Calculations on α-MoGe₂ with PBE yield a D(E) averaged from about 0.4 eV below to about 0.4 eV above EF of 0.152 states/eV per atom.
With PBE, we obtain for Pd1 Se1 Te1 [P3m1, #156] a D(E) averaged from about 0.4 eV below to about 0.4 eV above EF of 0.435 states/eV per atom.
With PBEsol, we obtain for Cd substituting for Au (next to 5 In and 3 Sn) in Au2 In3 Sn1 [R3̄m, #166] (25% Cd) a D(E) averaged from about 0.4 eV below to about 0.4 eV above EF of 0.359 states/eV per atom.
With revPBE, we obtain for a neutral vacant Si site in C1 Si1 [P6₃/mmc, #194] (36-atom cell) (remark: doubtful) a D(E) averaged from about 0.4 eV below to about 0.4 eV above EF of 0.250 states/eV per atom.
With PBE, we obtain for perovskite CaRuO₃ a D(E) averaged from about 0.4 eV below to about 0.4 eV above EF of 0.570 states/eV per atom, a spin polarization near the Fermi level of -25.45 % and a max. atomic spin moment ms of 1.125 Bohr magnetons.
With PBEsol, we obtain for Bi2 Br3 Ga1 La1 [P4/mmm, #123] a D(E) averaged from about 0.4 eV below to about 0.4 eV above EF of 0.464 states/eV per atom.
With AM05, we obtain for C15 HfV2 [Fd-3m] (remark: doubtful) a D(E) averaged from about 0.4 eV below to about 0.4 eV above EF of 1.937 states/eV per atom.
With PBE, we obtain for Cu3Au-type Cu₃Pt a D(E) averaged from about 0.4 eV below to about 0.4 eV above EF of 0.412 states/eV per atom, an unscreened plasma energy averaged over polarisation directions of 6.490 eV, a ρ0λ averaged over transport directions of 9.110 10⁻¹⁶ Ω m² and a ΔE_mix vs. Fm3̄m Pt and Fm3̄m Cu of -135.7 meV atom⁻¹.
With PBEsol, we obtain for Mo1 Nb1 S1 Se3 [P3m1, #156] (remark: doubtful) a D(E) averaged from about 0.4 eV below to about 0.4 eV above EF of 0.415 states/eV per atom.
Calculations on ZrTiN2 [Cmmm] with SCAN yield a D(E) averaged from about 0.4 eV below to about 0.4 eV above EF of 0.393 states/eV per atom.
Calculations on Zn substituting for Al in Cr3Si-type Nb₃Al (25% Zn) with PBE yield a D(E) averaged from about 0.4 eV below to about 0.4 eV above EF of 1.310 states/eV per atom.
Calculations on Si substituting for As in As2 Li2 Mg3 S1 [P4/mmm, #123] (1 in 8) with revPBE+D3(BJ) yield a D(E) averaged from about 0.4 eV below to about 0.4 eV above EF of 0.210 states/eV per atom.